Computed values

optB88-vdW predicts that O-site N (site 1 of 3) in monoclinic WInO4F (C2/m) (1 in every 16 substituted) has a net spin moment of the cell of 1 μB and a largest spin moment on one atom of 0.506 μB.